Calculated properties

GdMnRuSi₂ (I-4m2, #119) was studied in GGA-PBEsol, where its crystal density equals 7.678 g/cm³, its nearest-neighbor distance averaged over all atoms equals 2.513 Å, its cell parameter a equals 3.963 Å, its c-axis lattice parameter equals 10.17 Å and its ⟨d_NN⟩ (Si site, 5-fold coordination) equals 2.394 Å. Within r²SCAN, BaAlO₃ (Pm-3m, #221) (constrained to the BaInO₃ lattice) is found to have a bulk modulus K of 48 GPa. TiIr₂B₄ (Immm, #71) was studied in r²SCAN, where its DOS near E_F (about ±0.2 eV) equals 0.270 states/eV per atom. Within HSE12, Zn₃Hg₅Se₄Te₄ (Cm, #8) is found to have a calculated E_g^dir of 0.434 eV.